Computed values

BaGeAs$_2$O$_8$ (#12)
functional: DFT-r2SCAN
cell length a: 8.106 Å
cell length b: 5.324 Å
c: 7.813 Å
crystal density: 4.823 g/cm3
β (conventional cell): 94.98 °

MgScIrPt (F-43m)
functional: DFT-HSE06
theoretical E$_g$: 0.00 eV

VWMo$_2$Si$_8$ (#123)
functional: DFT-PBEsol
remark: without LO-TO splitting
highest-frequency Γ mode without LO–TO splitting: 439 cm⁻¹

Ge$_5$C (#4)
functional: DFT-PBEsol
density of states within about 0.4 eV of the Fermi energy: 0.338 states/eV per atom

Rh$_2$AuGe (#123)
functional: DFT-r2SCAN
density of states within about 0.2 eV of the Fermi energy: 0.624 states/eV per atom
Fermi-surface average of v$_F$: 3.160 10⁵ m/s

SnGeO$_4$ (#109)
functional: DFT-r2SCAN
highest zone-center phonon frequency of the computed cell: 831.3 cm⁻¹
GeO$_2$–SnO$_2$ mixing energy (P42/mnm endmembers as reference): 49.89 meV atom⁻¹

PtNiTe$_4$ (#10)
functional: HSE06+D3(BJ)
density of states within about 0.4 eV of the Fermi energy: 0.366 states/eV per atom

RbTl$_3$In$_4$Se$_4$ (#8)
functional: AM05
remark: doubtful: it includes the strain energy of another functional's geometry
RbInSe–TlInSe mixing energy (Cmcm endmembers as reference): -5.135 meV atom⁻¹

BaSrH$_3$Br (#12)
functional: DFT-PBEsol
wavenumber of the lowest-lying optical phonon at the Brillouin zone centre (negative if imaginary): 61.85 cm⁻¹
average high-frequency dielectric constant: 4.576
isotropically averaged refractive index n(λ → ∞): 2.139

GaSb$_3$SeTe$_5$ (#6)
functional: PET-OMat-S+D3(BJ) (machine-learned potential)
remark: doubtful: the cell is unstable against strain in DFT
B$_0$: 33 GPa

LaScIn$_4$ (#191)
functional: DFT-HSE06
E$_f$: -0.51 eV atom⁻¹

MgZn$_3$Se$_2$Te$_2$ (#156), -3.6% biaxial strain in the (0001) plane
functional: PBEsol0
theoretical E$_g$: 2.09 eV

Au3Ag3Sn2 (P-6m2), on the lattice of Ni3Ag3Sn2
functional: DFT-PBEsol
ρ$_{ab}$ (phonon-limited, 300 K): 7.276 micro-ohm cm
e-ph resistivity at room temperature (I ∥ c): 5.187 micro-ohm cm
electron-phonon mass enhancement parameter λ: 0.221
electronic mean free path ℓ at room temperature: 19.56 nm

HfPdCuSi$_2$ (#119)
functional: r2SCAN-L
volume: 14.9 A^3/atom

InGa$_6$As$_7$ (#119)
functional: DFT-r2SCAN
wavenumber of the lowest-lying optical phonon at the Brillouin zone centre (negative if imaginary): 44.39 cm⁻¹
lattice thermal conductivity (κ$_{xx}$ + κ$_{yy}$ + κ$_{zz}$)/3 at room temperature: 22.44 W m⁻¹ K⁻¹
lattice thermal conductivity perpendicular to the c axis at room temperature: 26.56 W m⁻¹ K⁻¹
κ$_l$,avg (300 K, no isotope scattering): 22.77 W m⁻¹ K⁻¹

HfZr$_2$C (#15)
functional: optB88-vdW
remark: doubtful: it includes the strain energy of another functional's geometry
Zr$_3$C–Hf$_3$C mixing energy (Immm endmembers as reference): 5.645 meV atom⁻¹

BaAuIn2Ge (I4mm)
functional: DFT-r2SCAN
density of states within about 0.2 eV of the Fermi energy: 0.307 states/eV per atom
Drude plasma energy ħω_p averaged over directions: 4.337 eV
in-plane Drude plasma frequency: 4.969 eV
intraband plasma energy for polarisation parallel to the c axis: 2.650 eV
bulk resistivity × MFP, directional mean: 22.33 10⁻¹⁶ Ω m²
basal-plane resistivity scaling figure of merit (ρ$_{0λ}$): 17.29 10⁻¹⁶ Ω m²

rock-salt indium(II) selenide (#225), +2% uniaxial strain along [001]
functional: DFT-r2SCAN
volume: 25.3 A^3/atom

P2S3 (P-1)
functional: DFT (LDA)
remark: doubtful: it includes the strain energy of another functional's geometry
E$_f$: -0.20 eV atom⁻¹
expt.: P2S3 (phase not stated): formation enthalpy -19.2 kcal/mol (298 K)

Pb$_2$AlTaO$_6$ (#123)
functional: DFT-PBEsol
E$_f$: -2.31 eV atom⁻¹

vanadium diantimonide (VSb$_2$) (#140)
functional: DFT-r2SCAN
theoretical E$_g$: 0.00 eV

Co3PtN (Pm-3m)
functional: OFR2
magnetization M: 1.01 Bohr magnetons per atom

FeNi$_4$ (#71)
functional: EAM (force field)
G$_H$: 110.9 GPa
E$_{Hill}$: 286.2 GPa
Poisson's ratio (Voigt–Reuss–Hill average): 0.290
speed of sound (longitudinal, polycrystalline): 6.420 km s⁻¹
polycrystalline shear wave velocity: 3.489 km s⁻¹
Debye temperature Θ$_D$ from the average sound velocity: 527.6 K

indium orthovanadate (InVO$_4$) (#63), -1.5% biaxial strain in the (100) plane
functional: DFT-r2SCAN
distance from O to its farthest first-shell neighbor: 1.773 Å
ε$_⊥$ (normal to the (100) plane): 1.036 %

Re$_3$FeB$_4$ (#6)
functional: DFT-r2SCAN
magnetization M: 0.36 Bohr magnetons per atom

Be4HgS5 (R3m)
functional: DFT-r2SCAN
directionally averaged hole effective mass (harmonic mean): 0.747 m0

Li₂RbAs (R3̄m, No. 166)
functional: DFT-HSE06
theoretical E$_g$ (direct): 1.062 eV
directionally averaged hole effective mass (harmonic mean): 0.387 m0

Mn$_2$OSe (#122), on the lattice of Zn2OSe
functional: DFT-PBEsol
magnetization M: 2.16 Bohr magnetons per atom

Hf$_2$InN (#194)
functional: rev-vdW-DF2
volume: 16.6 A^3/atom

ZnLi3 (I4/mmm)
functional: DFT-r2SCAN
basal-plane resistivity scaling figure of merit (ρ$_{0λ}$): 9.237 10⁻¹⁶ Ω m²
ρ$_{0λ}$ along c: 9.528 10⁻¹⁶ Ω m²

MnPd$_5$ (#189)
functional: DFT-HSE06
remark: not the ground state; without LO-TO splitting
highest-frequency Γ mode without LO–TO splitting: 207 cm⁻¹

NbPt (Pmma), +5.4% shear strain between [010] and [001]
functional: SG4
density of states within about 0.2 eV of the Fermi energy: 0.850 states/eV per atom
Fermi-surface average of v$_F$: 4.000 10⁵ m/s
E(ε) − E(0): 11.64 meV atom⁻¹
τ$_{shear}$: 4.179 GPa